First-principles data

Within PBEsol+D3(BJ), Cd3Te2Se in Cmc21 is found to have an energy of mixing from CdSe and CdTe in the P63mc structure of 3.556 meV/atom.